{"formula": "P42/nmc-phase ZrO₂ whose cation sites are 12.5% Al and whose O sites are 3.12% vacant, the vacancies compensating the dopant", "case": "on a (001) polar-phase template at -2% epitaxial strain, in its own energetically favored orientation, one Zr₂₈Al₄O₆₂ quasirandom configuration", "xc": "PBEsol", "remark": "the same calculation in r2SCAN+rVV10 missed its lab check; the tetragonal cell is distorted, and is tetragonal only on average", "average low-frequency dielectric constant at constant strain": 27.3, "clamped out-of-plane static dielectric constant with the c axis lying in the film plane": 30.4, "smallest principal component of the clamped static dielectric tensor": 24.2, "ε_2^S (static, ε_1^S ≤ ε_2^S ≤ ε_3^S, principal values)": 27.1, "largest principal static dielectric constant at fixed strain": 30.5}
{"formula": "Hf-alloyed SrZrO₃ perovskite with 4 Hf on the Zr sublattice per 8 formula units", "case": "single SQS realization, relaxed to zero stress then held at constant strain, P1̄ symmetry, a ≤ b ≤ c in the pseudocubic frame, monodomain state at 0 K", "xc": "LDA", "remark": "the same calculation in r2SCAN+rVV10 missed its lab check", "average static dielectric constant": 30.2, "ε_s along a": 32.0, "static ε_r along b": 29.3, "c-axis static dielectric constant": 29.5}
{"formula": "polar orthorhombic (Pca21) HfO₂ with Eu on 18.8% of the cation sites and compensating vacancies on 4.69% of the O sites", "case": "zero stress, one Hf₂₆Eu₆O₆₁ special quasirandom structure (SQS)", "xc": "LDA", "remark": "the polar phase is strongly distorted; a more distorted form of the stress-free polar phase is lower", "average low-frequency dielectric constant at constant strain": 24.4, "low-frequency dielectric constant along [100], the long axis, at constant strain": 21.1, "static relative permittivity ε_r along the b axis at constant strain": 23.3, "static relative permittivity ε_r along the polar c-axis at constant strain": 28.7}
{"formula": "tetragonal (P42/nmc) Hf₀.₂₅Zr₀.₇₅O₂ doped with 3.12 at.% Ti (cation basis)", "case": "zero stress, one Zr₂₄Hf₇TiO₆₄ special quasirandom structure (SQS)", "xc": "r2SCAN", "remark": "the same calculation in r2SCAN+rVV10 missed its lab check", "average low-frequency dielectric constant at constant strain": 62.5, "smallest principal component of the clamped static dielectric tensor": 18.1, "ε_2^S (static, ε_1^S ≤ ε_2^S ≤ ε_3^S, principal values)": 84.0, "largest principal static dielectric constant at fixed strain": 85.4}
{"formula": "polar orthorhombic (Pca21) HfO2 with Ca on 3.12% of the cation sites, compensating vacancies on 1.56% of the O sites and uncompensated vacancies on 3.12% of the O sites", "case": "stress-free, one quasi-random Hf31CaO61 cell", "xc": "r2SCAN", "remark": "not checked against measurements", "average low-frequency dielectric constant at constant strain": 21.8, "orientationally averaged ε_∞": 4.99, "low-frequency dielectric constant along [100], the long axis, at constant strain": 19.4, "static relative permittivity ε_r along the b axis at constant strain": 23.1, "static relative permittivity ε_r along the polar c-axis at constant strain": 22.8}
{"formula": "Ba+W co-substituted ZrO₂ with the tetragonal P42/nmc structure (cation-site fractions: 3.12% Ba, 3.12% W)", "case": "zero stress, one Zr₃₀BaWO₆₄ special quasirandom structure (SQS)", "xc": "r²SCAN+rVV10", "remark": "this method missed its lab check; functionals disagree widely", "average low-frequency dielectric constant at constant strain": 49.6, "smallest principal component of the clamped static dielectric tensor": 20.6, "ε_2^S (static, ε_1^S ≤ ε_2^S ≤ ε_3^S, principal values)": 56.9, "largest principal static dielectric constant at fixed strain": 71.2}
{"formula": "monoclinic (P21/c) Hf0.75Zr0.25O2 with Ge on 6.25% of the cation sites", "case": "stress-free, one quasi-random Hf23Zr7Ge2O64 cell", "xc": "LDA", "average low-frequency dielectric constant at constant strain": 18.0, "smallest principal component of the clamped static dielectric tensor": 15.0, "ε_2^S (static, ε_1^S ≤ ε_2^S ≤ ε_3^S, principal values)": 18.5, "largest principal static dielectric constant at fixed strain": 20.5}
{"formula": "anatase TiO₂:In,H (1 In replacing Ti, 1 interstitial H, 16-formula-unit cell)", "case": "lowest-energy configuration found, zero stress, SG Pm, ideal anatase axes a ≤ b, single-domain, 0 K, strain held fixed", "xc": "r²SCAN+rVV10 with PBEsol's Born charges and ε∞", "remark": "this method missed its lab check; the cell is polar, so this may be a frozen ferroelectric's response", "average static dielectric constant": 61.6, "ε_s along a": 99.0, "static ε_r along b": 59.4, "c-axis static dielectric constant": 26.3}
{"formula": "ZrO₂, tetragonal, S.G. P42/nmc, C on 1.56% of anion sites, compensating O vacancies on 1.56% of O sites", "case": "fully relaxed Zr₃₂CO₆₂ supercell", "xc": "HSE06", "remark": "the same calculation in r2SCAN+rVV10 missed its lab check", "average low-frequency dielectric constant at constant strain": 48.7, "smallest principal component of the clamped static dielectric tensor": 19.4, "ε_2^S (static, ε_1^S ≤ ε_2^S ≤ ε_3^S, principal values)": 61.5, "largest principal static dielectric constant at fixed strain": 65.1}
{"formula": "Ce-alloyed CaTiO₃ perovskite with 1 Ce on the Ti sublattice per 8 formula units", "case": "at zero stress, P1 phase, pseudocubic a ≤ b ≤ c, monodomain, 0 K, strain held fixed", "xc": "LDA", "remark": "the same calculation in r2SCAN+rVV10 missed its lab check; the cell is polar, so this may be a frozen ferroelectric's response; r2SCAN+rVV10 overestimates undoped CaTiO3's permittivity", "average static dielectric constant": 67.6, "ε_s along a": 78.1, "static ε_r along b": 65.4, "c-axis static dielectric constant": 59.4}
{"formula": "(La, Na) co-doped Ruddlesden-Popper Sr₅Ti₄O₁₃ (2 La and 2 Na on Sr sites per 2 formula units)", "case": "lowest-energy ordering found, stress-free, P1 symmetry, axes from the undistorted Ruddlesden-Popper structure (a ≤ b), single-domain clamped crystal at 0 K", "xc": "LDA", "remark": "the same calculation in r2SCAN+rVV10 missed its lab check; the cell is polar, so this may be a frozen ferroelectric's response", "average static dielectric constant": 78.8, "ε_s along a": 108, "static ε_r along b": 104, "c-axis static dielectric constant": 24.5}
{"formula": "tetragonal (P42/nmc) Hf0.5Zr0.5O2 with Al on 6.25% of the cation sites and F on 3.12% of the anion sites", "case": "stress-free, one quasi-random Hf15Zr15Al2O62F2 cell", "xc": "LDA", "remark": "the same calculation in r2SCAN+rVV10 missed its lab check", "average low-frequency dielectric constant at constant strain": 39.1, "smallest principal component of the clamped static dielectric tensor": 19.7, "ε_2^S (static, ε_1^S ≤ ε_2^S ≤ ε_3^S, principal values)": 45.9, "largest principal static dielectric constant at fixed strain": 51.8}
{"formula": "perovskite (BaTiO₃)_8 cell with 1 H inserted interstitially and Y occupying 1 of the Ti positions", "case": "lowest-energy configuration found, zero stress, space group P1, pseudocubic axes a ≤ b ≤ c, single-domain response at 0 K and constant strain", "xc": "r²SCAN+rVV10 with PBEsol's Born charges and ε∞", "remark": "this method missed its lab check; the cell is polar, so this may be a frozen ferroelectric's response", "average static dielectric constant": 33.1, "ε_s along a": 42.4, "static ε_r along b": 34.1, "c-axis static dielectric constant": 22.8}
{"formula": "polar orthorhombic (Pca21) HfO2 with Al on 12.5% of the cation sites and W on 6.25% of the cation sites", "case": "stress-free, one quasi-random Hf26Al4W2O64 cell", "xc": "r²SCAN+rVV10", "average low-frequency dielectric constant at constant strain": 24.6, "low-frequency dielectric constant along [100], the long axis, at constant strain": 18.8, "static relative permittivity ε_r along the b axis at constant strain": 27.6, "static relative permittivity ε_r along the polar c-axis at constant strain": 27.3}
{"formula": "Ge+Ti co-substituted ZrO₂ with the tetragonal P42/nmc structure (cation-site fractions: 6.25% Ge, 6.25% Ti)", "case": "zero stress, one Zr₂₈Ge₂Ti₂O₆₄ special quasirandom structure (SQS)", "xc": "LDA", "remark": "the same calculation in r2SCAN+rVV10 missed its lab check", "average low-frequency dielectric constant at constant strain": 38.1, "smallest principal component of the clamped static dielectric tensor": 23.0, "ε_2^S (static, ε_1^S ≤ ε_2^S ≤ ε_3^S, principal values)": 43.6, "largest principal static dielectric constant at fixed strain": 47.7}
{"formula": "Ca+Ta co-substituted Hf₀.₅Zr₀.₅O₂ with the tetragonal P42/nmc structure (cation-site fractions: 3.12% Ca, 6.25% Ta)", "case": "zero stress, one Zr₁₅Hf₁₄Ta₂CaO₆₄ special quasirandom structure (SQS)", "xc": "r²SCAN+rVV10", "remark": "this method missed its lab check; the tetragonal cell is distorted, and is tetragonal only on average", "average low-frequency dielectric constant at constant strain": 30.8, "smallest principal component of the clamped static dielectric tensor": 23.0, "ε_2^S (static, ε_1^S ≤ ε_2^S ≤ ε_3^S, principal values)": 33.9, "largest principal static dielectric constant at fixed strain": 35.3}
{"formula": "Sn-alloyed SrZrO₃ perovskite with 4 Sn on the Zr sublattice per 8 formula units", "case": "single SQS realization, relaxed to zero stress then held at constant strain, P1̄ symmetry, a ≤ b ≤ c in the pseudocubic frame, monodomain state at 0 K", "xc": "PBEsol", "remark": "the same calculation in r2SCAN+rVV10 missed its lab check", "average static dielectric constant": 23.8, "ε_s along a": 25.2, "static ε_r along b": 23.3, "c-axis static dielectric constant": 22.9}
{"formula": "Sn-substituted ZrO₂ (monoclinic, P21/c) with a Sn cation fraction of 6.25%", "case": "on a (111) polar-phase template at +2% epitaxial strain, in its own energetically favored orientation, one Zr₃₀Sn₂O₆₄ quasirandom configuration", "xc": "r2SCAN", "remark": "not checked against measurements", "average low-frequency dielectric constant at constant strain": 21.3, "clamped static out-of-plane κ for a long axis about 55° and a 2-fold axis about 55° to the film normal, the normal lying in the obtuse angle": 21.9, "orientationally averaged ε_∞": 4.98, "smallest principal component of the clamped static dielectric tensor": 17.8, "ε_2^S (static, ε_1^S ≤ ε_2^S ≤ ε_3^S, principal values)": 22.5, "largest principal static dielectric constant at fixed strain": 23.5}
{"formula": "Ga+P co-substituted Hf₀.₅Zr₀.₅O₂ with the tetragonal P42/nmc structure (cation-site fractions: 6.25% Ga, 6.25% P)", "case": "zero stress, one Hf₁₄Zr₁₄Ga₂P₂O₆₄ special quasirandom structure (SQS)", "xc": "HSE06", "remark": "the same calculation in r2SCAN+rVV10 missed its lab check; the tetragonal cell is distorted, and is tetragonal only on average", "average low-frequency dielectric constant at constant strain": 28.1, "smallest principal component of the clamped static dielectric tensor": 20.2, "ε_2^S (static, ε_1^S ≤ ε_2^S ≤ ε_3^S, principal values)": 29.8, "largest principal static dielectric constant at fixed strain": 34.4}
{"formula": "Ruddlesden-Popper Sr₄Ti₃O₁₀ with 2 Ti replaced by Sn per 2 formula units", "case": "lowest arrangement found, stress-free, space group Cmce, the ideal Ruddlesden-Popper cell's axes a ≤ b, single domain at 0 K and fixed strain", "xc": "r²SCAN+rVV10 with PBEsol's Born charges and ε∞", "remark": "this method missed its lab check; the Ruddlesden-Popper cell can't hold tilts that may lower it; functionals give different space groups", "average static dielectric constant": 108, "ε_s along a": 151, "static ε_r along b": 151, "c-axis static dielectric constant": 21.0}
{"formula": "perovskite (SrZrO₃)_8 cell with 1 H inserted interstitially and Sc occupying 1 of the Zr positions", "case": "lowest-energy configuration found, zero stress, space group P1, pseudocubic axes a ≤ b ≤ c, single-domain response at 0 K and constant strain", "xc": "PBEsol", "remark": "the same calculation in r2SCAN+rVV10 missed its lab check; the cell is polar, so this may be a frozen ferroelectric's response", "average static dielectric constant": 34.4, "ε_s along a": 30.8, "static ε_r along b": 33.5, "c-axis static dielectric constant": 38.8}
{"formula": "anatase TiO2 with 1 Lu for Ti and 1 F for O in 16 formula units", "case": "lowest arrangement found, stress-free, space group Pmm2, the ideal anatase cell's axes a ≤ b, single domain at 0 K and fixed strain", "xc": "LDA", "remark": "the same calculation in r2SCAN+rVV10 missed its lab check; functionals disagree on whether it's polar; the cell is polar, so this may be a frozen ferroelectric's response", "average static dielectric constant": 54.6, "ε_s along a": 46.4, "static ε_r along b": 92.4, "c-axis static dielectric constant": 25.1}
{"formula": "polar orthorhombic (Pca21) HfO₂ with Tm on 6.25% of the cation sites and compensating vacancies on 1.56% of the O sites", "case": "zero stress, one Hf₃₀Tm₂O₆₃ special quasirandom structure (SQS)", "xc": "LDA", "average low-frequency dielectric constant at constant strain": 21.0, "low-frequency dielectric constant along [100], the long axis, at constant strain": 18.8, "static relative permittivity ε_r along the b axis at constant strain": 22.8, "static relative permittivity ε_r along the polar c-axis at constant strain": 21.5}
{"formula": "polar orthorhombic (Pca21) Hf₀.₇₅Zr₀.₂₅O₂ with Gd on 12.5% of the cation sites and compensating vacancies on 3.12% of the O sites", "case": "zero stress, one Hf₂₁Zr₇Gd₄O₆₂ special quasirandom structure (SQS)", "xc": "LDA", "average low-frequency dielectric constant at constant strain": 23.3, "low-frequency dielectric constant along [100], the long axis, at constant strain": 20.4, "static relative permittivity ε_r along the b axis at constant strain": 23.9, "static relative permittivity ε_r along the polar c-axis at constant strain": 25.7}